## zinc telluride, (110) slab, 12.8 Å film
LDA results
surface energy: 0.42 J/m^2
experimental value: surface energy 0.56 J/m² ((110) face, fracture energy, fracture experiments)

## ZnCu3 [Pm-3m], (111) slab, 4.2 Å film
PBEsol results
surface energy: 1.42 J/m^2

## Al3Fe4Mn [P4/mmm], (110) slab, 7.9 Å film
PBEsol results
surface energy: 2.49 J/m^2

## InMgCa [P4/nmm], (001) slab, 16.4 Å film
r2SCAN+SOC results
remark: doubtful: it includes the strain energy of another functional's geometry
surface energy: 0.51 J/m^2

## CdS [R3m], (11-20) surface, 10.3 Å film
LDA results
remark: doubtful: it includes the strain energy of another functional's geometry
surface energy: 0.49 J/m^2

## cadmium oxide [Pm-3n], (111) slab, 7.2 Å film
HSE06 results
surface energy: 0.60 J/m^2
experimental value: CdO (Fm-3m): mean surface energy 0.5 J/m² (rough surface enthalpy from heat of dissolution of powder, heat of solution calorimetry)

## RuCr2V3 [P4/mmm], (101) slab, 8.3 Å film
LDA results
remark: doubtful: it includes the strain energy of another functional's geometry
surface energy: 3.74 J/m^2

## PtFe3 [R-3m], (0001) slab, 3.4 Å film
PET-OMat-S (machine-learned potential) results
surface energy: 2.08 J/m^2

## CsTeSe3 [P21/c], (001) slab, 19.6 Å film
PBEsol results
surface energy: 0.16 J/m^2

## Mn2TiO6 [P-31m], (10-10) slab, 12.4 Å film
PBEsol results
remark: not the ground state
surface energy: 1.91 J/m^2

## SnRh3 [P63/mmc], (10-10) slab, 9.6 Å film
OFR2 results
remark: doubtful: it includes the strain energy of another functional's geometry
surface energy: 1.49 J/m^2

## NiScMg [P-62m], (10-10) slab, 18.2 Å film
PBEsol results
surface energy: 1.27 J/m^2

## Pt4NiCu4 [I4/mmm], (001) surface, 7.3 Å film
LDA results
remark: doubtful: it includes the strain energy of another functional's geometry
surface energy: 2.59 J/m^2

## HfTlS2F [P21/m], (010) slab, 7.3 Å film
r2SCAN results
surface energy: 0.47 J/m^2

## CoFeSi [Pnma], (010) slab, 7.4 Å film
HISS results
remark: doubtful: it includes the strain energy of another functional's geometry
surface energy: 0.71 J/m^2

## MoNbO4 [I-4m2], (100) slab, 7.9 Å film
PET-OMAD-S (machine-learned potential) results
surface energy: 1.21 J/m^2